Simulation summary

## monoclinic zirconium titanate (P21)
DFT-PBE results
E_form: -3.20 eV/atom
measured: ZrTiO4 (Pbcn): formation enthalpy -2024.1 kJ/mol (298 K)

## orthorhombic HfVO4 (Cmmm)
DFT-PBEsol results
E_form: -2.95 eV/atom

## monoclinic carbon dioxide (C2/c)
SevenNet-0 (machine-learned potential) results
E_form: -0.81 eV/atom

## hexagonal NiCu (P-6m2)
PET-OMat-S (machine-learned potential) results
E_form: 0.03 eV/atom

## rhombohedral In4AlN5 (R-3m)
SevenNet-l3i5 (machine-learned potential) results
E_form: 0.06 eV/atom

## tetragonal CdHg4Se5 (I-4m2)
SCAN results
remark: doubtful: it includes the strain energy of another functional's geometry
E_form: -0.28 eV/atom

## trigonal MgSn2O3 (P3m1)
DFT-PBEsol results
E_form: -1.46 eV/atom

## orthorhombic ZrNbTi2Si4 (Pmm2)
DFT-r2SCAN results
remark: doubtful: it includes the strain energy of another functional's geometry
E_form: -0.47 eV/atom

## tetragonal HfZr2VN4 (P4mm)
DFT (LDA) results
remark: doubtful: it includes the strain energy of another functional's geometry
E_form: -2.15 eV/atom

## rhombohedral Sn2Si3CGe4 (R3m)
DFT-PBE results
E_form: 0.28 eV/atom

## cubic PbSiGe2 (F-43m)
PET-OMAD-S (machine-learned potential) results
E_form: 0.23 eV/atom

## In3Ga4AlP8 (Pm)
r²SCAN+rVV10 results
E_form: -0.46 eV/atom

## trigonal ZrGeSi2O8 (P3m1)
DFT-PBEsol results
E_form: -2.63 eV/atom

## orthorhombic Cu4In3Sn (Pmm2)
PET-OMat-S (machine-learned potential) results
E_form: 0.02 eV/atom

## trigonal Re2S3Te (P3m1)
PBE+D3(BJ) results
E_form: -0.23 eV/atom

## NbMoS4, sheet
WC results
E_form: -1.08 eV/atom